DFT results

Crystal, Symmetry, Case, Theory, Remark, Principal ¹⁷⁷Hf hyperfine value (smallest in size) [MHz], Principal ¹⁷⁷Hf hyperfine value (middle in size) [MHz], Principal ¹⁷⁷Hf hyperfine value (largest in size) [MHz]
HfZrO4 (hafnium zirconium oxide), Pc, "Y-C pair (Y_{Zr}–C_{O}), polar orthorhombic phase, Hf and Zr in alternate (001) planes, charge 0, spin 1/2, on the O site with 2 Hf and 1 Zr at a mean 2.11 Å, about C1 symmetry, nucleus: Hf with 6 O at 2.05 to 2.24 Å and 1 C at 2.17 Å, 2.17 Å from the atom with the most spin", HSE, this charge is never the stable one; the isotropic part lacks core polarization, -13.5, -13.6, -15.4
monoclinic HfO2, P21/c, "Ta-Sr pair (Ta_{Hf}–Sr_{Hf}), charge -2, spin 1/2, about C1 symmetry, nucleus: Hf with 7 O at 2.04 to 2.25 Å, 3.54 Å from the atom with the most spin", HSE, hardly checked against measurements for such a metal; the isotropic part lacks core polarization, 5.88, 6.46, 6.80